Simulation summary

* gas-phase reaction GeMe3(iBu) → GeHMe3 + Me2C=CH2: transition-state theory on r2SCAN-D4//PBE0-D3(BJ) (remark: not checked against measurements) lg(k∞/s⁻¹) at T = 200 °C -24.2, lg(k∞/s⁻¹) at T = 300 °C -17.6, lg(k∞/s⁻¹) at T = 400 °C -13.0
* the gas-phase reaction Hf(NMe2)3(NiPr2) → HfH(NMe2)3 + iPrN=CMe2: transition-state theory on PBE0-D3(BJ) (remark: not checked against measurements; the saddle lies below the separated products) lg(k∞/s⁻¹) at T = 200 °C -5.2, lg(k∞/s⁻¹) at T = 300 °C -2.0, lg(k∞/s⁻¹) at T = 400 °C 0.2